First-principles data

According to DD-r²SCAN, the point defect Nᵢ in monoclinic HfO₂ (total magnetization (μB): 1 for q = +2, 0 for q = +1) (remark: such values missed their lab check) has a lattice relaxation energy in charge state +2, starting from the relaxed structure of charge state +1 of 1.91 eV, a Huang–Rhys factor for lattice relaxation after the charge-state change +1 → +2, evaluated in charge state +2 of 56, an energy of the effective phonon mode at charge +2, 1D configuration coordinate for the +2/+1 transition of 31 meV, a lattice relaxation energy in charge state +1, starting from the relaxed structure of charge state +2 of 2.13 eV, a Huang–Rhys factor for lattice relaxation after the charge-state change +2 → +1, evaluated in charge state +1 of 41 and an energy of the effective phonon mode at charge +1, 1D configuration coordinate for the +2/+1 transition of 49 meV.